Computed values

DFT (PBEsol) gives RbK2SnSb3 (Cm) a VRH shear modulus G of 9.98 GPa, a VRH Young's modulus of 25.40 GPa, a VRH Poisson's ratio of 0.273, a longitudinal sound velocity vl (polycrystalline) of 2.818 km s⁻¹, a transverse elastic wave velocity in the polycrystal of 1.575 km s⁻¹ and a Debye characteristic temperature from elastic data of 155.0 K.
PET-OMat-S (machine-learned potential) predicts that Ru2CoCu (P-6m2) has a VRH shear modulus G of 100.8 GPa, a VRH Young's modulus of 260.7 GPa, a C11 of 377.8 GPa, a C12 of 142.9 GPa, a C13 of 125.9 GPa and a C33 of 349.5 GPa.
MACE-MPA-0 (machine-learned potential) predicts that La6GeTe5 (C2/m) has a VRH shear modulus G of 26.64 GPa, a VRH Young's modulus of 68.18 GPa, a VRH Poisson's ratio of 0.279, a longitudinal sound velocity vl (polycrystalline) of 3.702 km s⁻¹, a transverse elastic wave velocity in the polycrystal of 2.048 km s⁻¹ and a Debye characteristic temperature from elastic data of 210.4 K.
SevenNet-0 (machine-learned potential) predicts that Zr4CoNi3Ge4 (I-42m) has a VRH shear modulus G of 36.08 GPa, a VRH Young's modulus of 100.0 GPa, an ω_max(Γ) of the simulation cell of 227.5 cm-1, an energy of mixing ΔE_mix (reference states: ZrCoGe and ZrNiGe, both in space group P4/nmm) of 2.944 meV per atom, a VRH Poisson's ratio of 0.386 and a longitudinal sound velocity vl (polycrystalline) of 5.010 km s⁻¹.
DFT (PBEsol) predicts that Sr4Sn4O11 (Pm) has a VRH shear modulus G of 65.89 GPa, a VRH Young's modulus of 167.4 GPa and a VRH Poisson's ratio of 0.271.
EAM (force field) gives MoPt3Pd3 (P63/m) a VRH shear modulus G of 49.12 GPa, a VRH Young's modulus of 137.1 GPa, a C11 of 311.9 GPa, a C12 of 202.8 GPa, a C13 of 157.2 GPa and a C33 of 314.9 GPa.
PET-OMat-S (machine-learned potential) predicts that Au4Ag2CdSn2 (Cm) has a VRH shear modulus G of 11.82 GPa, a VRH Young's modulus of 33.60 GPa, an ω_max(Γ) of the simulation cell of 149.9 cm-1, a VRH Poisson's ratio of 0.421, a longitudinal sound velocity vl (polycrystalline) of 2.661 km s⁻¹ and a transverse elastic wave velocity in the polycrystal of 0.985 km s⁻¹.
DFT (PBEsol) gives CaY2O4 (Cmcm) a VRH shear modulus G of 51.07 GPa, a VRH Young's modulus of 135.3 GPa, a VRH Poisson's ratio of 0.325, a longitudinal sound velocity vl (polycrystalline) of 6.388 km s⁻¹, a transverse elastic wave velocity in the polycrystal of 3.253 km s⁻¹ and a Debye characteristic temperature from elastic data of 451.8 K.
EAM (force field) gives TiCuAl2 (R-3m) a VRH shear modulus G of 31.38 GPa, a VRH Young's modulus of 84.01 GPa, a C11 of 141.5 GPa, a C12 of 71.72 GPa, a C13 of 54.11 GPa and a C33 of 138.9 GPa.
PET-MAD-S 1.6 (machine-learned potential) predicts that K2MgZrSeS3 (Pm) has a VRH shear modulus G of 29.87 GPa, a VRH Young's modulus of 74.23 GPa, an ω_max(Γ) of the simulation cell of 319.3 cm-1, an energy of mixing ΔE_mix (reference states: K2MgZrS4 and K2MgZrSe4, both in space group P2/m) of 1.224 meV per atom, a VRH Poisson's ratio of 0.243 and a longitudinal sound velocity vl (polycrystalline) of 5.228 km s⁻¹.
SevenNet-0 (machine-learned potential) predicts that Sc2In3 (P4/m) has a VRH shear modulus G of 14.28 GPa, a VRH Young's modulus of 39.95 GPa, a C11 of 76.31 GPa, a C12 of 53.43 GPa, a C13 of 64.76 GPa and a C33 of 86.36 GPa.
HSE06 hybrid DFT predicts that Cs3Bi3S3Te2Se (Cm) has a VRH shear modulus G of 16.70 GPa, a VRH Young's modulus of 41.78 GPa, an energy of mixing ΔE_mix (reference states: CsBiSTe and CsBiSSe, both in space group R3m) of 5.280 meV per atom, a VRH Poisson's ratio of 0.251, a longitudinal sound velocity vl (polycrystalline) of 2.937 km s⁻¹ and a transverse elastic wave velocity in the polycrystal of 1.693 km s⁻¹.
DFT (PBEsol) predicts that GaScO3 (R3c) has a VRH shear modulus G of 77.40 GPa, a VRH Young's modulus of 204.0 GPa, a C11 of 328.1 GPa, a C12 of 171.8 GPa, a C13 of 116.2 GPa and a C33 of 251.0 GPa.
PET-OMAD-S (machine-learned potential) predicts that Ag2HfS2Te (C2/m) has a VRH shear modulus G of 15.34 GPa, a VRH Young's modulus of 40.16 GPa, an ω_max(Γ) of the simulation cell of 335.6 cm-1, a VRH Poisson's ratio of 0.309, a longitudinal sound velocity vl (polycrystalline) of 2.904 km s⁻¹ and a transverse elastic wave velocity in the polycrystal of 1.526 km s⁻¹.
r2SCAN meta-GGA predicts that Lu5ScIrO12 (P1) has a VRH shear modulus G of 75.24 GPa, a VRH Young's modulus of 196.0 GPa, a largest atomic spin magnetic moment of 1.361 μ_B, an energy of mixing ΔE_mix (reference states: Sc6IrO12 and Lu6IrO12, both in space group R-3) of 2.195 meV per atom, a VRH Poisson's ratio of 0.302 and a longitudinal sound velocity vl (polycrystalline) of 5.400 km s⁻¹.
MACE-MPA-0 (machine-learned potential) predicts that Mg4In2N (I41/amd) has a VRH shear modulus G of 31.91 GPa, a VRH Young's modulus of 81.08 GPa, a C11 of 94.93 GPa, a C12 of 43.57 GPa, a C13 of 41.71 GPa and a C33 of 86.62 GPa.